Crystal & Symmetry & System & expt. & Functional & Remark & Result \\
\hline
Ge1 Sc2 Se1 Te3 & Imm2, #44 & (100) in-plane biaxial strain of -0.75% & - & DFT (PBEsol) & - & elastic strain energy 1.538 meV per atom; mean in-plane stress σ$_{∥}$ (positive = tensile) -1.155 GPa \\
Cu4 P10 Sn1 & R3m, #160 & - & - & DFT (PBEsol) & - & a-axis lattice constant 7.194 Å; unit cell dimension c 17.65 Å; density ρ 4.299 g cm⁻³; average distance from each atom to its closest neighbor 2.230 Å \\
delta-tungsten mononitride & - & (0001) in-plane biaxial strain of -1.5% & - & DFT-LDA & without LO-TO splitting & highest phonon wavenumber at q = 0 (without LO–TO splitting) 522 cm⁻¹ \\
TaWB2 & R-3m & - & - & DFT (PBEsol) & - & formation enthalpy -0.44 eV/atom \\
Fe2Co3Ni3 & Pmc21 & - & - & EAM (force field) & - & bulk modulus K 160 GPa \\
Ti$_{2}$CGe MAX phase & - & ε = +3% along [0001], all other strain components zero & - & r2SCAN meta-GGA & - & elastic strain energy 10.90 meV per atom; longitudinal stress in uniaxial tension (+) or compression (−) 8.599 GPa \\
Na2Mn2PAs & P4mm & no spin & - & AM05 & - & N(E) within ~0.4 eV of E$_{F}$ 0.958 states/eV per atom \\
Te3 V2 & R-3, #148 & (0001) in-plane biaxial strain of +2% & - & optB86b-vdW & - & magnetization M 0.81 Bohr magnetons per atom \\
Al4 Cu3 Li1 O8 & C2, #5 & (010) in-plane biaxial strain of -1.5% & - & DFT (PBE) & - & m$_{e}$* 0.65 m₀ \\
Pb2 S4 Sn1 & Ama2, #40 & - & - & DFT (PBE) & - & a-axis lattice constant 9.945 Å; unit-cell edge length b 10.46 Å; unit cell dimension c 7.448 Å; density ρ 5.673 g cm⁻³; average distance from each atom to its closest neighbor 2.567 Å \\
HfO2 & Pca21 & +1.5% biaxial strain in the (001) plane, other dimensions held & unstrained HfO2 (phase not stated): band gap = 5.68 eV & DFT-LDA & - & calculated E$_{gap}$ 4.24 eV \\
Al7 As2 P3 Sb2 & R3m, #160 & - & - & r2SCAN meta-GGA & - & formation enthalpy -0.51 eV/atom \\
Hf1 Se8 Sn3 & Pm-3m, #221 & pressurized to 2 GPa & - & DFT (PBEsol) & - & mean atomic volume 24.1 Å³/atom \\
Ge6 Hf4 Ni7 & Im-3m, #229 & - & - & MACE-MPA-0 (machine-learned potential) & - & modulus of rigidity (Hill average) 80.13 GPa; Young's modulus (Voigt–Reuss–Hill average) 205.2 GPa; elastic modulus C$_{11}$ 266.5 GPa; elastic modulus C$_{12}$ 100.2 GPa; elastic modulus C$_{44}$ 78.18 GPa; isotropic Poisson ratio (VRH) 0.280 \\
CuAlOSe & R3m & - & - & DFT-LDA & - & formation enthalpy -1.04 eV/atom \\
TiNbN2 & P4/mmm & +2.4% biaxial strain in the (110) plane, other dimensions held & - & DFT-LDA & doubtful & Fermi-surface average of v$_{F}$ 7.270 10⁵ m/s \\
O8 V1 W3 & C2/m, #12 & - & - & DFT (PBEsol) & - & density ρ 9.466 g cm⁻³; average distance from each atom to its closest neighbor 1.955 Å; a-axis lattice constant 9.734 Å; unit-cell edge length b 5.406 Å; unit cell dimension c 4.870 Å; lattice parameter β (conventional cell) 90.55 deg \\
Mo2TeS3 & Cm & - & - & PBE+D3(BJ) & - & calculated E$_{gap}$ 0.61 eV \\
Cd2 Mg1 S4 Zn1 & Cm, #8 & - & - & MACE-MPA-0+D3(BJ) (machine-learned potential) & - & formation enthalpy -0.92 eV/atom \\
Cd1 Ge1 Sb2 Te5 & P3m1, #156 & (0001) in-plane biaxial strain of -0.75% & - & WC & doubtful: the gap is so narrow that the bands may be crossed or inverted & calculated E$_{gap}$ 0.05 eV \\
Cd1 O6 Zn5 & Cm, #8 & - & - & DFT (PBE) & - & m$_{e}$* 0.09 m₀ \\
cobalt(II) telluride & P6$_{3}$/mmc, #194 & - & formation enthalpy = -38 kJ/mol, or -0.197 eV/atom (298 K) & r2SCAN meta-GGA & - & formation enthalpy 0.04 eV/atom \\
Cu1 S6 Sr2 W1 & Fm-3m, #225 & - & - & PET-OMAD-S (machine-learned potential) & - & mean atomic volume 20.6 Å³/atom \\
Hf2 N5 Nb2 Zr1 & I4mm, #107 & (100) in-plane biaxial strain of +1.6% & - & PET-MAD-S 1.6 (machine-learned potential) & - & mean atomic volume 11.7 Å³/atom \\